DFT results

We ran PBEsol on K$_{5}$SrNa$_{2}$Ag$_{4}$As$_{4}$ (P1, no. 1) (short dopant–dopant distance) and found that its calculated largest gap near E$_{F}$ is 0.842 eV and its calculated occupied-unoccupied gap is 0.000 eV.
When the (100) face of ordered Ta$_{3}$W$_{0.5}$Mo$_{0.5}$ (I4/mmm, no. 139) (11.4 Å thick film) is calculated with HSE06 (remark: doubtful: it includes the strain energy of another functional's geometry), the surface formation energy is 2.77 J/m².